{"compound": "Si-site Cl at the (011) twin boundary in the C54 phase of TiSi₂", "system": "one solute atom per 1.13 nm², Miller indices for the setting with short a, intermediate b and long c", "method": "RPBE", "remark": "not checked against measurements", "segregation energy from a substitutional site in bulk TiSi2 (negative if bound) (most stable site) [eV]": -0.10}